| formula | system | functional | remark | result |
|---|---|---|---|---|
| α-cristobalite SiO2(101) slab with single (Q3) silanols at a coverage of 4.9 nm⁻² | C atom (in a molecule with no bond to the surface; bonded to O and 2 C; one of 2 alike) of intact adsorbed 2,2,6,6-tetramethyl-3,5-heptanedione (enol), coverage 0.61 per nm² | PBEsol ΔSCF on r²SCAN+rVV10 geometries | its lab check passed, but had no case like this | core-level C 1s binding energy (from the vacuum level of the adsorbate-free surface, calibrated to one measured line) 292.68 eV |
| bare Rh(111) | C atom (bonded to H and 2 C, and to Rh of the surface; one of 2 alike) of intact adsorbed MgCp2, coverage 1.01 per nm² | PBEsol ΔSCF on r²SCAN+rVV10 geometries | its lab check passed, but had no case like this; partly dissociated, with a bond stretched by over 18%; at best metastable, as a reacted form is lower | core-level C 1s binding energy (from the Fermi level, calibrated to one measured line) 284.05 eV |
| clean Mo(110) | C atom (bonded to 3 F and C; C-F 1.34 to 1.36 Å, C-C 1.51 Å) of intact adsorbed hexafluoroacetylacetone (enol), coverage 0.89 per nm² | r²SCAN ΔSCF on r²SCAN+rVV10 geometries | its lab check passed, but had no case like this | core-level C 1s binding energy (from the Fermi level, calibrated to one measured line) 291.58 eV |
| aminated (001)-oriented monoclinic HfO2 with surface densities of 3.8 nm⁻² for bridging NH2 and 3.8 nm⁻² for bridging OH | C atom (bonded to 3 H and C) of intact adsorbed EtSH, coverage 0.95 per nm² | PBEsol ΔSCF on r²SCAN+rVV10 geometries | its lab check passed, but had no case like this; the surface is metastable, as it has a lower form | core-level C 1s binding energy (from the vacuum level of the adsorbate-free surface, calibrated to one measured line) 290.15 eV |
| hydroxylated (0001) surface of α-Al2O3 with a bridging OH density of 15.3 nm⁻² | C atom (bonded to 2 H, N and C; one of 4 alike) of intact adsorbed Zr(NEtMe)4, coverage 0.73 per nm² | PBEsol ΔSCF on r²SCAN+rVV10 geometries | its lab check passed, but had no case like this | core-level C 1s binding energy (from the vacuum level of the adsorbate-free surface, calibrated to one measured line) 289.79 eV |
| β-Si3N4(0001) slab terminated by 6.0 NH2 and 6.0 NH per square nanometer of surface | C atom (bonded to 3 H and In; one of 3 alike) of intact adsorbed InMe3, coverage 0.67 per nm² | HSE06 ΔSCF on r²SCAN+rVV10 geometries | its lab check passed, but had no case like this | core-level C 1s binding energy (from the vacuum level of the adsorbate-free surface, calibrated to one measured line) 287.20 eV |
| hydrogen-passivated Si(110) surface with one H per outermost Si atom | C atom (in C5H9O2; bonded to H, O and 2 C) of reacted acetylacetone (enol) (turned into C5H9O2 (with H from the slab, on Si)), coverage 0.80 per nm² | PBEsol ΔSCF on r²SCAN+rVV10 geometries | other products may be lower | core-level C 1s binding energy (from the vacuum level of the adsorbate-free surface, calibrated to one measured line) 291.10 eV |
| bare TiN(100) surface | C atom (in C6H18N3Sn; bonded to 3 H and N; one of 6 alike) of reacted Sn(NMe2)4 (split into C6H18N3Sn (on Ti) and C2H6N (on Ti)), coverage 0.86 per nm² | PBEsol ΔSCF on r²SCAN+rVV10 geometries | its lab check passed, but had no case like this; other products may be lower; the hole is probably overscreened in this small cell | core-level C 1s binding energy (from the Fermi level, calibrated to one measured line) 286.02 eV |
| Ru(0001), with a quarter layer of O in hcp hollows (2×2) | C atom (in C3H9Si; bonded to 3 H and Si; one of 3 alike) of reacted SiHMe3 (split into C3H9Si (on O) and H (on Ru)), coverage 0.99 per nm² | PBEsol ΔSCF on r²SCAN+rVV10 geometries | its lab check passed, but had no case like this; other products may be lower; the hole is probably overscreened in this small cell | core-level C 1s binding energy (from the Fermi level, calibrated to one measured line) 284.10 eV |
| gaseous (1,5-cyclooctadiene)dimethylplatinum (PtMe2(cod)) | C atom (bonded to H, 2 C and Pt; one of 4 alike), isolated molecule | HSE06 ΔSCF on r²SCAN+rVV10 geometries | its lab check passed, but lacked some of these elements | core-level C 1s binding energy (from the vacuum level, calibrated to one measured line) 290.28 eV; core-level C 1s binding-energy shift (relative to C bonded to 4 H in gaseous CH4) -0.56 eV |
| gaseous tert-butanethiol (tBuSH) | C atom (bonded to 3 H and C; one of 3 alike), isolated molecule | HSE06 ΔSCF on r²SCAN+rVV10 geometries | - | core-level C 1s binding energy (from the vacuum level, calibrated to one measured line) 290.60 eV; core-level C 1s binding-energy shift (relative to C bonded to 4 H in gaseous CH4) -0.24 eV |
| bare W(110) | C atom (in CO; bonded to O, and to 4 W of the surface) of the adsorbed product of the step CoCp(CO)2 → Co(C5H5)(CO)* + CO*, coverage 0.88 per nm² | r²SCAN ΔSCF on r²SCAN+rVV10 geometries | its lab check passed, but had no case like this; the product may have lower forms | core-level C 1s binding energy (from the Fermi level, calibrated to one measured line) 284.76 eV |
| gaseous benzenethiol (PhSH) | C atom (bonded to H and 2 C; C-C 1.39 Å; the lower in binding energy of 2 such), isolated molecule | PBEsol ΔSCF on r²SCAN+rVV10 geometries | - | core-level C 1s binding energy (from the vacuum level, calibrated to one measured line) 290.16 eV; core-level C 1s binding-energy shift (relative to C bonded to 4 H in gaseous CH4) -0.68 eV |
| (NH2 + H)/AlN(10-10) (one Al-NH2 bond per top Al, one N-H bond per top N) | C atom (in C2H7AlN; bonded to 3 H and C) of the adsorbed product of the step N-AlEt2* + NH3 → N-AlEt(NH2)* + C2H6 (earlier: AlEt3 monomer binds at N-H and loses Et as C2H6), coverage 1.08 per nm² | PBEsol ΔSCF on r²SCAN+rVV10 geometries | its lab check passed, but had no case like this; the product may have lower forms | core-level C 1s binding energy (from the vacuum level of the adsorbate-free surface, calibrated to one measured line) 289.13 eV |
| bare amorphous InGaZnO4 substrate | C atom (bonded to 3 H and N; one of 8 alike) of intact adsorbed Ti(NMe2)4, coverage 0.86 per nm² | r²SCAN ΔSCF on r²SCAN+rVV10 geometries | its lab check passed, but had no case like this; one small patch, and a learned potential made the glass; at best metastable, as a reacted form is lower | core-level C 1s binding energy (from the vacuum level of the adsorbate-free surface, calibrated to one measured line) 291.17 eV |
| clean CoSi2(111) surface with Si–Co–Si trilayer termination | C atom (in C3H5O; bonded to 2 H and 2 C) of reacted EtCOOH (split into C3H5O (on Co and Si) and OH (on Si)), coverage 0.91 per nm² | r²SCAN ΔSCF on r²SCAN+rVV10 geometries | its lab check passed, but had no case like this; other products may be lower | core-level C 1s binding energy (from the Fermi level, calibrated to one measured line) 284.35 eV |
| (2×1)-reconstructed Si0.5Ge0.5(100) with each dimer atom capped by a single H | C atom (in C3H7O; bonded to 3 H and C; one of 2 alike) of reacted acetone (turned into C3H7O (with H from the slab, on Si)), coverage 0.82 per nm² | r²SCAN ΔSCF on r²SCAN+rVV10 geometries | one random arrangement of the alloy; other products may be lower | core-level C 1s binding energy (from the vacuum level of the adsorbate-free surface, calibrated to one measured line) 289.37 eV |
| clean Ir(111) | C atom (bonded to O and 2 C, and to Ir of the surface; C-O 1.40 Å, C-C 1.44 to 1.52 Å, C-surface Ir 2.12 Å) of intact adsorbed hexafluoroacetylacetone (enol), coverage 0.98 per nm² | r²SCAN ΔSCF on r²SCAN+rVV10 geometries | its lab check passed, but had no case like this | core-level C 1s binding energy (from the Fermi level, calibrated to one measured line) 286.00 eV |
| hydroxylated MgO(111), with 13.1 bridging OH per nm² | C atom (in C6H6N; bonded to H and 2 C; one of 5 alike) of the adsorbed product of the step OH* + aniline → NHPh* + H2O, coverage 1.09 per nm² | HSE06 ΔSCF on r²SCAN+rVV10 geometries | the product may have lower forms | core-level C 1s binding energy (from the vacuum level of the adsorbate-free surface, calibrated to one measured line) 287.09 eV |
| bare NiAl(110) surface | C atom (bonded to H and 2 C; one of 4 alike) of intact adsorbed MgCp2, coverage 1.08 per nm² | PBEsol ΔSCF on r²SCAN+rVV10 geometries | its lab check passed, but had no case like this; partly dissociated, with a bond stretched by over 18% | core-level C 1s binding energy (from the Fermi level, calibrated to one measured line) 283.99 eV |
| bare m-ZrO2(-111) surface | C atom (bonded to 2 H, N and C; one of 3 alike) of intact adsorbed Hf(NEtMe)4, coverage 0.75 per nm² | r²SCAN ΔSCF on r²SCAN+rVV10 geometries | its lab check passed, but had no case like this | core-level C 1s binding energy (from the vacuum level of the adsorbate-free surface, calibrated to one measured line) 290.36 eV |
| bare RuAl(110) surface | C atom (bonded to 3 H and C; one of 2 alike) of intact adsorbed acetone, coverage 1.00 per nm² | RPBE ΔSCF on r²SCAN+rVV10 geometries | its lab check passed, but had no case like this | core-level C 1s binding energy (from the Fermi level, calibrated to one measured line) 284.54 eV |
| gaseous 2-dimethylaminoethanol (Hdmae) | C atom (bonded to 3 H and N; one of 2 alike), isolated molecule | RPBE ΔSCF on r²SCAN+rVV10 geometries | - | core-level C 1s binding energy (from the vacuum level, calibrated to one measured line) 291.41 eV; core-level C 1s binding-energy shift (relative to C bonded to 4 H in gaseous CH4) 0.57 eV |